Relaxed structures from a DFT study of these cases:
- a Si vacancy with added 2 H near the interface of HfO2 on Si(001)
- a Si vacancy near the interface of HfO2 on Si(001)

They can include metastable forms and reference structures, such as a clean host or a free molecule. Learned potentials proposed many of the starting structures, and made any amorphous part.

A periodic cell (H6Hf39O90Si103, charge +2), relaxed in r2SCAN:
238
Lattice="10.8885 0 0 0 10.8885 0 -0.3885 -0.5417 31.6355" pbc="T T T"
O 1.403 9.377 0.15
O 1.299 4.182 0.208
Si 7.69 8.362 0.383
Si 0.215 10.482 0.439
Si 5.4 10.692 0.444
Si 2.463 3.056 0.548
Si 7.511 3.172 0.713
Si 5.884 4.962 0.736
Si 0.056 5.173 0.661
Si 2.446 8.223 0.684
Si 1.299 1.311 1.703
Si 9.385 9.456 1.703
Si 6.613 1.326 1.827
Si 9.386 3.996 1.921
Si 4.043 4.084 1.935
Si 6.766 6.779 1.902
Si 3.991 9.478 1.895
Si 1.211 6.74 1.968
Si 8.089 -0.026 3.114
Si 2.633 0.011 3.19
Si 10.803 2.596 3.17
Si 5.364 8.115 3.242
Si 10.706 8.141 3.212
Si 5.313 2.647 3.288
Si 2.667 5.44 3.275
Si 8.143 5.457 3.288
Si 1.284 4.01 4.542
Si 1.243 9.511 4.533
Si 6.753 9.508 4.536
Si 3.978 1.303 4.633
Si 9.442 1.286 4.558
Si 6.733 4.056 4.585
Si 4 6.794 4.637
Si 9.471 6.782 4.66
Si 5.391 -0.049 5.936
Si 10.8 -0.044 5.942
Si 8.115 2.682 5.929
Si -0.033 5.391 5.942
Si 2.616 8.166 5.941
Si 8.084 8.157 5.945
Si 2.642 2.693 5.953
Si 5.376 5.416 5.964
Si 1.301 1.318 7.29
Si 6.745 1.326 7.302
Si 9.502 4.031 7.3
Si 4.017 4.051 7.322
Si 1.3 6.762 7.322
Si 6.738 6.801 7.31
Si 4.015 9.497 7.3
Si 9.45 9.485 7.317
Si 8.128 5.421 8.615
Si 2.678 -0.014 8.66
Si 8.097 -0.039 8.674
Si 0.012 2.691 8.669
Si 5.387 2.686 8.677
Si 2.675 5.415 8.694
Si -0.071 8.13 8.673
Si 5.363 8.146 8.68
Si 9.534 1.31 9.965
Si 6.78 4.079 9.983
Si 9.467 6.745 10.022
Si 1.332 9.494 10.004
Si 4.014 1.342 10.068
Si 1.385 4.02 10.096
Si 4.024 6.779 10.06
Si 6.688 9.533 10.059
Si 8.221 2.724 11.247
Si 8.031 8.088 11.331
Si 0.01 -0.017 11.361
Si -0.001 5.409 11.373
Si 5.401 5.392 11.384
Si 2.675 8.171 11.409
Si 5.354 0.036 11.478
Si 2.776 2.694 11.56
Si 9.481 9.429 12.544
Si 6.823 1.52 12.643
Si 9.518 4.05 12.698
Si 1.39 6.721 12.74
Si 6.68 6.759 12.771
Si 1.32 1.325 12.854
Si 3.97 9.527 12.858
Si 4.24 4.059 12.968
Si 8.159 0.009 13.765
Si 10.671 7.968 13.908
Si 7.906 5.155 13.997
Si -0.038 2.736 14.169
Si 6.251 3.267 14.238
Si 2.797 5.446 14.203
Si 5.245 8.063 14.179
Si 2.529 -0.097 14.307
Si 6.739 9.623 15.074
Si 9.261 1.379 15.296
Si 9.358 6.583 15.33
Si 0.993 9.341 15.347
Si 1.375 4.121 15.538
Si 3.93 6.806 15.812
Si 7.308 2.403 16.201
Si 8.098 8.272 16.34
Si 3.409 0.784 16.392
Si 10.305 10.585 16.528
Si 5.599 -0.046 16.704
Si 0.271 5.853 16.69
Si 1.858 7.656 16.684
Si 2.882 3.048 17.05
Si 5.301 5.122 17.107
O 6.581 1.241 17.228
H 7.693 3.444 17.201
O 9.151 9.433 17.176
O 7.042 7.584 17.326
O 2.7 0.053 17.741
O 4.056 4.019 17.775
O 5.274 9.81 17.987
O -0.212 0.234 18.074
H 1.908 8.148 18.096
O -0.126 5.391 18.209
O 2.222 2.636 18.529
O 5.754 5.774 18.634
H 7.561 1.293 18.769
H 6.055 2.864 18.87
Hf 5.904 7.883 18.919
Hf 9.141 10.103 19.205
Hf 3.641 10.02 19.327
O 7.575 8.973 19.439
Hf 1.004 1.322 19.452
O 3.808 7.894 19.506
O 7.867 0.902 19.617
O 10.546 2.763 19.809
O 5.893 3.095 19.797
Hf 10.04 4.827 19.924
O 8.509 6.169 19.944
O 4.293 1.068 19.955
Hf 3.735 3.249 20.139
O 9.969 8.682 20.304
O 1.889 10.385 20.271
Hf 6.766 5.048 20.445
O 8.397 3.729 20.545
O 2.348 4.664 20.519
O 10.257 0.328 20.684
O 5.173 9.699 20.713
O 6.378 7.162 20.786
Hf 6.078 0.644 20.903
O 4.72 5.069 21.031
O 2.02 2.072 21.102
Hf 3.228 6.664 21.088
Hf 8.202 7.859 21.214
Hf 9.165 2.023 21.372
Hf 0.528 9.529 21.531
O 0.187 5.315 21.554
O 1.415 7.712 21.615
O 7.432 9.983 21.852
O 7.222 1.86 22.126
O 4.035 2.902 22.202
Hf 1.538 3.913 22.298
O 4.18 7.761 22.358
O 6.824 4.993 22.483
O 9.032 6.439 22.497
O 10.555 2.845 22.556
O 5.058 0.437 22.693
Hf 3.043 1.035 22.779
Hf 5.537 9.082 22.838
O 1.169 -0.027 22.947
O 2.945 5.466 22.934
O 10.084 8.807 22.972
Hf 0.057 6.777 23.067
Hf 4.931 4.574 23.213
O 7.3 8.03 23.254
O 9.207 0.744 23.364
O 1.999 2.381 23.736
Hf 8.459 9.801 23.791
Hf 0.142 1.484 24.088
Hf 6.681 1.558 24.107
O 0.779 5.057 24.065
Hf 7.744 6.016 24.071
O 5.977 3.329 24.347
O 1.562 7.751 24.374
O 3.185 -0.24 24.476
O 5.639 6.065 24.508
O 6.562 10.406 24.459
O 4.857 8.631 24.794
O 9.876 6.667 24.893
Hf 2.562 6.003 24.982
O 3.626 4.269 25.109
O 8.481 4.445 25.224
Hf 1.641 9.514 25.413
O 0.175 2.844 25.534
O 5.01 1.419 25.566
O 0.635 0.345 25.703
O 7.914 1.547 25.725
O 8.798 9.629 25.728
Hf 10.452 4.806 25.811
O 7.575 7.085 25.851
Hf 4.711 10.344 25.923
Hf 5.601 7.302 26.153
Hf 4.295 3.038 26.488
O 3.586 6.857 26.513
O 1.349 5.667 26.559
Hf 9.338 7.771 26.627
O 0.292 8.683 26.788
O 3.031 9.503 26.844
Hf 7.735 3.306 26.871
O 5.891 4.221 26.892
O 6.165 9.247 27.042
Hf 7.945 -0.123 27.346
Hf 0.426 1.822 27.383
O 2.431 2.723 27.378
O 9.724 3.392 27.353
O 9.816 5.994 27.536
O 9.771 0.502 27.865
O 4.436 0.361 27.968
O 7.031 1.706 27.999
O 6.08 6.763 28.133
Hf 2.276 6.673 28.17
O 8.825 8.921 28.246
O 1.389 0.224 28.506
O 3.617 5.286 28.702
Hf -0.11 9.741 28.741
O 4.697 2.976 28.756
O 7.778 4.326 28.752
Hf 5.806 4.915 28.906
Hf 3.112 9.949 28.917
O 1.616 8.488 29.027
O 0.455 2.956 29.102
Hf 10.013 4.62 29.06
O 6.893 -0.413 29.2
Hf 2.424 3.624 29.218
O 1.128 5.367 29.186
O 4.358 8.452 29.239
Hf 6.36 8.495 29.242
Hf 5.591 1.197 29.32
O 7.516 7.344 30.475
O 10.234 10.259 30.556
O 4.417 -0.062 30.654
O 2.799 2.366 30.719
O 5.367 4.87 30.812
H 7.29 2.297 30.853
O 9.784 5.103 30.948
H 2.695 7.015 31.143
O 6.12 8.999 31.537

A periodic cell (H6Hf39O90Si103), relaxed in r2SCAN:
238
Lattice="10.8885 0 0 0 10.8885 0 -0.3885 -0.5417 31.6355" pbc="T T T"
O 1.324 9.36 0.141
O 1.201 4.166 0.242
Si 7.628 8.375 0.376
Si 0.15 10.484 0.406
Si 5.341 10.699 0.417
Si 2.395 3.071 0.543
Si 10.865 5.189 0.645
Si 7.434 3.181 0.721
Si 5.817 4.974 0.718
Si 2.379 8.224 0.681
Si 1.225 1.318 1.68
Si 9.313 9.478 1.688
Si 6.521 1.336 1.823
Si 9.3 4.024 1.914
Si 3.968 4.105 1.922
Si 6.687 6.795 1.89
Si 3.917 9.5 1.877
Si 1.13 6.751 1.962
Si 8.002 -0.011 3.1
Si 10.721 2.61 3.147
Si 2.548 0.023 3.177
Si 5.28 8.13 3.226
Si 10.621 8.158 3.199
Si 5.216 2.66 3.28
Si 2.583 5.448 3.264
Si 8.051 5.475 3.289
Si 9.345 1.31 4.535
Si 1.193 4.023 4.529
Si 1.152 9.53 4.519
Si 6.66 9.528 4.525
Si 3.872 1.323 4.633
Si 6.63 4.069 4.573
Si 3.91 6.808 4.618
Si 9.38 6.81 4.655
Si 5.29 -0.033 5.927
Si 10.691 -0.026 5.92
Si 8.014 2.703 5.912
Si 10.768 5.412 5.927
Si 2.52 8.174 5.916
Si 7.987 8.186 5.942
Si 2.522 2.705 5.961
Si 5.271 5.426 5.952
Si 1.146 1.341 7.293
Si 6.647 1.346 7.29
Si 3.903 4.068 7.318
Si 9.391 4.066 7.274
Si 1.21 6.786 7.314
Si 6.635 6.817 7.286
Si 3.904 9.502 7.277
Si 9.352 9.518 7.32
Si 2.527 -0.027 8.61
Si 8.041 5.466 8.595
Si 7.998 -0.003 8.685
Si 5.284 2.704 8.659
Si 10.724 2.72 8.682
Si 2.564 5.435 8.703
Si 5.255 8.147 8.66
Si 10.719 8.148 8.668
Si 6.694 4.125 9.94
Si 3.868 1.318 9.968
Si 9.355 1.376 10.047
Si 9.371 6.783 10.034
Si 1.204 9.51 10.019
Si 6.601 9.522 10.025
Si 1.218 4.054 10.077
Si 3.943 6.781 10.067
Si -0.121 0.034 11.377
Si 5.215 0.011 11.371
Si 2.653 2.705 11.428
Si 7.962 2.767 11.365
Si 5.345 5.39 11.385
Si 10.725 5.416 11.421
Si 7.953 8.135 11.364
Si 2.571 8.159 11.398
Si 6.237 1.735 12.615
Si 9.279 9.603 12.61
Si 1.301 6.712 12.745
Si 1.265 1.355 12.805
Si 4.346 3.758 12.772
Si 9.336 4.088 12.805
Si 6.657 6.753 12.799
Si 3.88 9.534 12.803
Si 7.763 0.263 13.771
Si 10.677 8.174 13.941
Si -0.089 2.768 14.138
Si 2.855 5.237 14.095
Si 5.227 8.106 14.118
Si 7.947 5.365 14.248
Si 2.612 0.043 14.264
Si 6.66 9.653 15.142
Si 9.212 1.393 15.22
Si 6.313 4.053 15.41
Si 9.47 6.774 15.376
Si 1.116 9.468 15.369
Si 4.097 1.407 15.531
Si 1.384 4.068 15.538
Si 3.95 6.728 15.622
Si 8.13 8.379 16.375
Si 10.319 -0.225 16.478
Si 7.649 2.533 16.545
Si 1.99 7.662 16.583
Si 5.441 -0.035 16.739
Si 0.37 5.893 16.658
Si 3.012 2.948 16.928
Si 5.184 5.247 17.118
O 9.176 9.546 17.17
O 7.019 7.754 17.348
O 6.671 1.192 17.379
O 4.049 4.081 17.669
H 8.256 2.968 17.845
O 10.6 0.489 17.959
H 2.192 8.074 17.995
O 5.091 9.901 18.079
H 7.158 0.988 18.233
O 0.015 5.465 18.196
O 2.484 2.353 18.413
O 5.746 5.881 18.565
H 6.384 2.798 18.957
Hf 5.958 8.015 19.01
Hf 9.254 10.227 19.221
Hf 0.978 1.423 19.405
O 7.683 9.064 19.457
O 1.645 10.326 19.547
O 3.85 7.883 19.592
O 7.969 0.9 19.697
O 5.951 3.266 19.677
Hf 3.639 9.985 19.709
O 10.569 2.878 19.762
O 8.602 6.25 19.845
Hf 10.111 4.908 19.894
O 4.494 1.016 20.009
Hf 3.871 3.15 20.145
O 10.122 8.763 20.239
Hf 6.831 5.117 20.421
O 8.449 3.824 20.533
O 2.433 4.524 20.471
O 10.401 0.417 20.722
O 5.376 9.558 20.73
O 6.525 7.185 20.786
Hf 6.309 0.508 20.904
O 2.079 1.946 21.043
O 4.789 5.019 21.006
Hf 3.272 6.567 21.098
Hf 8.414 7.899 21.179
Hf 9.159 2.072 21.287
O 0.305 5.291 21.511
Hf 0.82 9.586 21.461
O 1.481 7.656 21.574
O 2.909 10.081 21.639
O 7.543 9.941 21.904
O 7.259 1.895 22.08
O 4.085 2.837 22.189
Hf 1.591 3.796 22.261
O 9.095 6.347 22.42
O 4.354 7.539 22.367
O 10.575 2.813 22.527
O 6.868 4.98 22.459
O 5.23 0.382 22.726
Hf 3.199 0.874 22.739
O 10.079 8.726 22.769
Hf 5.616 8.965 22.83
O 2.98 5.366 22.905
Hf 0.118 6.761 22.998
Hf 5 4.507 23.192
O 0.987 -0.277 23.256
O 7.391 7.976 23.265
O 9.126 0.774 23.427
O 1.98 2.249 23.633
Hf 8.565 9.75 23.769
O 0.814 5.025 24.035
Hf 7.806 5.997 24.027
Hf 0.147 1.456 24.072
Hf 6.795 1.477 24.064
O 6.058 3.252 24.304
O 1.603 7.713 24.335
O 3.251 -0.23 24.503
O 5.701 5.992 24.51
O 6.662 10.342 24.509
O 9.907 6.657 24.836
O 4.899 8.584 24.767
Hf 2.593 5.96 24.93
O 3.666 4.209 25.082
O 8.519 4.42 25.207
Hf 1.631 9.562 25.282
O 0.217 2.843 25.519
O 5.104 1.378 25.57
O 8.884 9.612 25.717
O 0.68 0.387 25.779
O 7.968 1.509 25.771
Hf 10.488 4.787 25.764
O 7.624 7.053 25.841
Hf 4.766 10.305 25.893
Hf 5.644 7.246 26.119
Hf 4.324 2.978 26.457
O 1.388 5.635 26.524
O 3.626 6.812 26.469
Hf 9.393 7.753 26.589
O 0.338 8.679 26.734
Hf 7.763 3.278 26.843
O 3.04 9.486 26.782
O 5.904 4.169 26.88
O 6.19 9.187 27.045
Hf 7.981 -0.139 27.315
O 9.747 3.372 27.341
Hf 0.441 1.814 27.357
O 2.456 2.69 27.359
O 9.868 5.975 27.503
O 4.471 0.336 27.924
O 9.789 0.487 27.87
O 7.073 1.694 28.023
Hf 2.305 6.66 28.109
O 6.089 6.719 28.112
O 8.874 8.89 28.218
O 1.408 0.212 28.533
O 7.798 4.316 28.731
O 3.64 5.272 28.666
Hf -0.094 9.716 28.71
O 4.704 2.943 28.762
Hf 3.105 9.925 28.811
Hf 5.824 4.875 28.882
Hf 10.049 4.611 29.024
O 1.621 8.459 28.995
O 0.482 2.961 29.096
O 6.907 -0.453 29.179
Hf 2.451 3.618 29.18
O 1.162 5.363 29.164
O 4.348 8.424 29.221
Hf 6.336 8.469 29.194
Hf 5.612 1.161 29.289
O 7.475 7.348 30.48
O 10.194 10.25 30.52
O 4.401 -0.057 30.622
O 2.76 2.409 30.735
O 5.343 4.866 30.791
H 7.235 2.304 30.867
O 9.757 5.117 30.91
H 2.641 7.006 31.156
O 6.066 9.006 31.546

A periodic cell (H6Hf39O90Si103, charge +3, net moment 1 μB), relaxed in r2SCAN:
238
Lattice="10.8885 0 0 0 10.8885 0 -0.3885 -0.5417 31.6355" pbc="T T T"
O 1.381 9.368 0.148
O 1.293 4.182 0.219
Si 7.676 8.354 0.386
Si 5.388 10.687 0.446
Si 0.207 10.485 0.452
Si 2.461 3.059 0.557
Si 7.494 3.179 0.709
Si 5.866 4.968 0.745
Si 0.059 5.18 0.682
Si 2.432 8.223 0.684
Si 1.294 1.313 1.706
Si 9.372 9.455 1.7
Si 6.6 1.328 1.821
Si 9.373 3.997 1.916
Si 4.032 4.087 1.946
Si 6.753 6.779 1.909
Si 3.976 9.478 1.894
Si 1.208 6.745 1.984
Si 8.074 -0.026 3.108
Si 2.622 0.012 3.191
Si 10.79 2.597 3.165
Si 5.349 8.117 3.24
Si 10.691 8.143 3.213
Si 5.302 2.646 3.288
Si 2.657 5.441 3.285
Si 8.133 5.455 3.287
Si 9.427 1.286 4.55
Si 1.267 4.009 4.539
Si 1.228 9.513 4.53
Si 6.738 9.511 4.53
Si 3.965 1.303 4.631
Si 6.72 4.056 4.582
Si 3.989 6.797 4.639
Si 9.457 6.783 4.657
Si 5.376 -0.049 5.93
Si 10.783 -0.042 5.934
Si 2.624 2.692 5.946
Si 8.101 2.682 5.921
Si -0.049 5.391 5.936
Si 2.599 8.166 5.935
Si 8.067 8.158 5.937
Si 5.362 5.417 5.959
Si 1.282 1.318 7.281
Si 6.728 1.327 7.292
Si 9.484 4.033 7.292
Si 4 4.051 7.311
Si 1.284 6.763 7.311
Si 6.72 6.804 7.302
Si 3.997 9.498 7.29
Si 9.432 9.487 7.307
Si 2.658 -0.017 8.646
Si 8.109 5.424 8.602
Si 8.079 -0.038 8.662
Si -0.01 2.691 8.657
Si 5.367 2.685 8.663
Si 2.656 5.414 8.681
Si -0.088 8.13 8.658
Si 5.342 8.148 8.67
Si 3.993 1.339 10.049
Si 9.515 1.307 9.954
Si 6.76 4.078 9.964
Si 4.002 6.779 10.044
Si 9.446 6.75 10.005
Si 1.313 9.491 9.989
Si 6.671 9.536 10.046
Si 1.363 4.02 10.079
Si 8.201 2.728 11.231
Si -0.011 -0.021 11.345
Si -0.027 5.408 11.35
Si 8.017 8.098 11.316
Si 5.38 5.391 11.361
Si 2.652 8.166 11.394
Si 5.332 0.038 11.462
Si 2.746 2.683 11.534
Si 9.459 9.441 12.54
Si 6.804 1.521 12.625
Si 9.5 4.051 12.68
Si 1.345 6.729 12.72
Si 6.67 6.753 12.74
Si 1.29 1.321 12.837
Si 3.943 9.53 12.835
Si 4.209 4.047 12.923
Si 8.143 0.024 13.766
Si 10.633 7.967 13.909
Si 7.891 5.157 13.977
Si 2.74 5.406 14.15
Si 5.258 8.079 14.135
Si -0.069 2.733 14.155
Si 6.22 3.269 14.194
Si 2.503 -0.103 14.283
Si 6.74 9.622 15.067
Si 9.242 1.392 15.312
Si 9.324 6.584 15.346
Si 0.98 9.334 15.331
Si 1.34 4.102 15.53
Si 3.884 6.816 15.683
Si 7.252 2.403 16.187
Si 3.384 0.768 16.356
Si 8.068 8.275 16.372
Si 10.301 10.587 16.538
Si 5.572 -0.05 16.666
Si 0.249 5.835 16.69
Si 1.848 7.636 16.672
Si 2.868 3.02 17.012
Si 5.122 5.298 17.149
O 6.545 1.237 17.213
H 7.528 3.507 17.167
O 9.145 9.439 17.183
O 6.991 7.607 17.353
O 4.1 4.018 17.574
O 2.685 0.041 17.712
O 5.233 9.785 17.915
O -0.196 0.239 18.078
H 1.945 8.128 18.077
O -0.129 5.384 18.217
O 2.289 2.642 18.536
O 5.657 5.824 18.629
H 7.545 1.261 18.768
H 6.058 2.846 18.842
Hf 5.901 7.967 18.995
Hf 9.175 10.102 19.219
Hf 3.629 10.019 19.292
O 7.643 8.939 19.44
Hf 1.022 1.346 19.46
O 3.766 7.869 19.504
O 7.86 0.876 19.615
O 5.872 3.159 19.737
O 10.556 2.767 19.816
O 4.336 1.037 19.916
Hf 10.031 4.822 19.934
O 8.498 6.157 19.945
Hf 3.772 3.197 20.238
O 10.01 8.674 20.308
O 1.897 10.395 20.271
O 8.385 3.713 20.548
O 2.368 4.626 20.536
Hf 6.764 5.048 20.468
O 5.289 9.597 20.499
O 10.263 0.334 20.704
O 6.393 7.164 20.835
Hf 6.073 0.553 20.916
O 2.042 2.059 21.121
O 4.729 5.037 21.066
Hf 3.2 6.632 21.079
Hf 8.241 7.854 21.236
Hf 9.137 2.01 21.379
O 0.194 5.325 21.548
Hf 0.551 9.527 21.539
O 1.419 7.703 21.63
O 7.446 9.929 21.842
O 7.185 1.797 22.131
O 4.12 2.809 22.241
Hf 1.503 3.91 22.311
O 4.142 7.756 22.334
O 6.848 4.986 22.485
O 9.05 6.421 22.513
O 4.901 0.154 22.557
O 10.523 2.842 22.561
Hf 3.025 0.999 22.839
Hf 5.54 8.999 22.825
O 2.952 5.429 22.943
O 1.164 -0.036 22.979
O 10.083 8.812 22.962
Hf 0.067 6.785 23.091
Hf 4.958 4.548 23.244
O 7.341 8.019 23.302
O 9.148 0.783 23.417
O 1.969 2.405 23.736
Hf 8.456 9.785 23.807
Hf 0.128 1.502 24.125
O 0.781 5.064 24.075
Hf 7.761 6 24.095
Hf 6.875 1.605 24.204
O 6.075 3.348 24.347
O 6.575 -0.406 24.406
O 1.585 7.758 24.392
O 5.648 6.086 24.494
O 3.168 -0.142 24.576
O 4.882 8.673 24.771
O 9.89 6.685 24.912
Hf 2.586 5.994 24.988
O 3.677 4.26 25.124
O 8.511 4.449 25.264
Hf 1.644 9.521 25.452
O 5.139 1.452 25.598
O 0.187 2.859 25.561
O 0.621 0.352 25.721
O 8.777 9.634 25.744
O 8.05 1.578 25.816
Hf 10.477 4.826 25.842
O 7.588 7.066 25.876
Hf 4.738 10.384 25.924
Hf 5.619 7.331 26.154
Hf 4.341 3.039 26.526
O 3.618 6.867 26.498
O 1.386 5.676 26.574
Hf 9.342 7.782 26.651
O 0.296 8.701 26.798
O 5.924 4.235 26.921
O 3.062 9.499 26.854
Hf 7.778 3.344 26.958
O 6.17 9.263 27.034
Hf 7.982 -0.105 27.393
Hf 0.455 1.839 27.413
O 2.464 2.73 27.393
O 9.774 3.43 27.399
O 9.85 6.021 27.562
O 9.8 0.522 27.91
O 4.451 0.389 27.968
O 7.054 1.725 28.04
O 6.094 6.784 28.129
Hf 2.331 6.702 28.182
O 8.847 8.942 28.267
O 1.413 0.233 28.517
O 3.658 5.3 28.691
O 4.72 2.991 28.78
O 7.806 4.357 28.793
Hf -0.09 9.75 28.773
Hf 5.828 4.947 28.933
Hf 3.127 9.963 28.919
O 1.627 8.505 29.036
O 0.504 2.977 29.128
Hf 10.085 4.657 29.095
O 6.892 -0.411 29.212
Hf 2.471 3.639 29.233
O 1.18 5.395 29.205
O 4.339 8.425 29.222
Hf 5.603 1.209 29.346
Hf 6.343 8.501 29.256
O 7.489 7.331 30.475
O 4.411 -0.079 30.642
O 10.232 10.285 30.571
O 2.82 2.379 30.736
H 7.266 2.305 30.846
O 5.342 4.891 30.825
O 9.806 5.141 30.969
H 2.683 7.015 31.144
O 6.105 8.993 31.534

A periodic cell (H6Hf39O90Si103, charge +1, net moment 1 μB), relaxed in r2SCAN:
238
Lattice="10.8885 0 0 0 10.8885 0 -0.3885 -0.5417 31.6355" pbc="T T T"
O 1.394 9.374 0.147
O 1.284 4.18 0.207
Si 7.68 8.364 0.385
Si 0.207 10.482 0.435
Si 5.389 10.691 0.444
Si 2.451 3.058 0.551
Si 7.498 3.172 0.718
Si 5.874 4.964 0.736
Si 0.043 5.175 0.659
Si 2.437 8.224 0.69
Si 1.288 1.312 1.705
Si 9.375 9.461 1.703
Si 6.599 1.325 1.83
Si 9.374 3.999 1.924
Si 4.03 4.088 1.936
Si 6.754 6.781 1.905
Si 3.98 9.481 1.901
Si 1.198 6.741 1.972
Si 8.078 -0.024 3.121
Si 2.62 0.013 3.198
Si 10.792 2.599 3.175
Si 5.353 8.117 3.249
Si 10.693 8.143 3.216
Si 5.297 2.649 3.289
Si 2.654 5.442 3.282
Si 8.13 5.458 3.294
Si 1.23 9.512 4.542
Si 6.742 9.509 4.547
Si 3.966 1.306 4.643
Si 9.43 1.289 4.566
Si 1.271 4.012 4.552
Si 6.716 4.056 4.589
Si 3.987 6.796 4.647
Si 9.459 6.785 4.668
Si 5.379 -0.047 5.949
Si 8.096 2.685 5.936
Si 10.788 -0.042 5.953
Si 2.629 2.696 5.966
Si -0.046 5.394 5.954
Si 5.364 5.417 5.975
Si 2.603 8.167 5.953
Si 8.073 8.159 5.958
Si 1.286 1.321 7.304
Si 6.732 1.327 7.319
Si 9.477 4.035 7.306
Si 4.004 4.053 7.337
Si 1.29 6.764 7.338
Si 6.726 6.802 7.323
Si 4.002 9.499 7.316
Si 9.439 9.488 7.333
Si 8.113 5.423 8.633
Si 2.667 -0.008 8.676
Si 8.087 -0.039 8.694
Si -0.016 2.695 8.672
Si 5.376 2.69 8.695
Si 2.663 5.417 8.713
Si -0.081 8.13 8.691
Si 5.351 8.145 8.696
Si 9.524 1.312 9.986
Si 6.769 4.08 10.007
Si 9.455 6.745 10.043
Si 1.326 9.495 10.021
Si 4.001 1.346 10.088
Si 1.359 4.013 10.095
Si 4.024 6.771 10.084
Si 6.677 9.532 10.079
Si 8.207 2.727 11.271
Si 0.002 -0.016 11.377
Si -0.012 5.404 11.389
Si 5.388 5.379 11.422
Si 8.019 8.084 11.357
Si 2.676 8.174 11.421
Si 5.356 0.045 11.496
Si 2.74 2.705 11.555
Si 9.46 9.446 12.564
Si 6.805 1.542 12.678
Si 9.501 4.052 12.723
Si 1.379 6.733 12.747
Si 6.687 6.739 12.805
Si 1.315 1.324 12.868
Si 3.974 9.533 12.873
Si 4.189 4.036 12.978
Si 8.148 0.032 13.776
Si 10.675 7.99 13.904
Si 7.911 5.142 14.047
Si -0.043 2.729 14.183
Si 2.78 5.455 14.186
Si 5.254 8.066 14.186
Si 2.538 -0.087 14.32
Si 6.242 3.284 14.278
Si 6.743 9.637 15.087
Si 9.276 1.363 15.324
Si 9.395 6.594 15.32
Si 1.028 9.321 15.35
Si 1.381 4.125 15.534
Si 3.96 6.781 15.805
Si 7.337 2.419 16.209
Si 8.131 8.275 16.311
Si 3.413 0.794 16.406
Si 10.342 10.563 16.514
Si 5.612 -0.029 16.715
Si 0.303 5.867 16.683
Si 1.91 7.638 16.679
Si 2.885 3.057 17.036
Si 5.322 5.08 17.078
H 7.73 3.448 17.223
O 9.176 9.419 17.176
O 6.587 1.259 17.251
O 7.08 7.571 17.3
O 2.693 0.084 17.774
O 4.058 4.018 17.792
O 5.282 9.816 18.005
O -0.195 0.214 18.074
H 1.957 8.175 18.079
O -0.111 5.407 18.205
O 2.218 2.654 18.522
O 5.793 5.744 18.606
H 7.543 1.265 18.747
H 6.064 2.848 18.869
Hf 5.92 7.852 18.861
Hf 9.138 10.102 19.185
Hf 3.652 10.012 19.334
Hf 1.024 1.304 19.419
O 7.559 8.976 19.429
O 3.836 7.894 19.51
O 7.867 0.897 19.607
O 10.559 2.755 19.79
O 5.9 3.081 19.797
Hf 10.059 4.82 19.904
O 8.523 6.164 19.942
O 4.289 1.079 19.967
Hf 3.732 3.258 20.099
O 9.956 8.684 20.307
O 1.901 10.384 20.283
Hf 6.776 5.04 20.419
O 8.409 3.725 20.523
O 2.352 4.676 20.509
O 10.263 0.324 20.672
O 6.376 7.151 20.743
O 5.122 9.738 20.787
Hf 6.085 0.665 20.902
O 4.728 5.072 21.009
O 2.019 2.074 21.086
Hf 3.245 6.666 21.08
Hf 8.188 7.851 21.191
Hf 9.184 2.026 21.344
O 0.191 5.308 21.548
Hf 0.523 9.532 21.523
O 1.422 7.716 21.607
O 7.42 9.993 21.854
O 7.246 1.875 22.115
O 4.012 2.929 22.187
Hf 1.555 3.909 22.283
O 4.212 7.732 22.367
O 10.566 2.839 22.545
O 6.829 5.003 22.468
O 9.039 6.451 22.492
O 5.089 0.511 22.717
Hf 3.056 1.045 22.739
Hf 5.532 9.097 22.843
O 2.95 5.467 22.927
O 1.174 -0.037 22.951
O 10.1 8.811 22.985
Hf 0.065 6.775 23.052
Hf 4.937 4.58 23.192
O 7.29 8.027 23.234
O 9.214 0.736 23.363
O 2.01 2.369 23.723
Hf 8.463 9.797 23.777
Hf 0.15 1.479 24.072
Hf 6.677 1.555 24.082
O 0.787 5.054 24.058
Hf 7.749 6.018 24.058
O 5.974 3.324 24.324
O 3.213 -0.258 24.441
O 1.572 7.745 24.365
O 5.648 6.053 24.51
O 6.559 10.4 24.462
O 4.86 8.62 24.801
O 9.885 6.661 24.884
Hf 2.566 6 24.973
O 3.628 4.266 25.103
O 8.482 4.444 25.215
Hf 1.652 9.521 25.381
O 0.179 2.843 25.522
O 5.011 1.421 25.571
O 0.655 0.351 25.698
O 7.905 1.539 25.722
O 8.798 9.629 25.718
Hf 10.455 4.805 25.799
O 7.583 7.091 25.838
Hf 4.72 10.341 25.915
Hf 5.607 7.293 26.147
Hf 4.294 3.036 26.481
O 3.59 6.852 26.51
O 1.353 5.663 26.554
Hf 9.351 7.774 26.611
O 0.299 8.691 26.767
O 3.03 9.513 26.827
Hf 7.738 3.297 26.859
O 5.895 4.211 26.887
O 6.17 9.242 27.043
Hf 7.947 -0.128 27.336
O 9.726 3.389 27.343
Hf 0.428 1.821 27.369
O 2.432 2.719 27.375
O 9.82 5.994 27.528
O 9.776 0.5 27.853
O 4.444 0.353 27.966
O 7.042 1.702 28.004
O 6.084 6.755 28.131
Hf 2.281 6.668 28.161
O 8.837 8.918 28.235
O 1.393 0.224 28.504
O 7.783 4.321 28.746
O 3.62 5.278 28.696
Hf -0.107 9.739 28.73
O 4.7 2.968 28.757
Hf 5.81 4.905 28.903
Hf 3.112 9.948 28.902
O 1.615 8.485 29.013
O 0.454 2.955 29.093
Hf 10.014 4.618 29.05
O 6.898 -0.421 29.198
Hf 2.422 3.62 29.214
O 1.132 5.364 29.182
O 4.351 8.443 29.228
Hf 6.353 8.491 29.237
Hf 5.599 1.191 29.318
O 7.511 7.348 30.477
O 10.235 10.257 30.547
O 4.412 -0.067 30.647
O 2.79 2.37 30.722
O 5.371 4.87 30.808
H 7.276 2.297 30.856
O 9.782 5.102 30.938
H 2.688 7.017 31.149
O 6.106 8.997 31.534
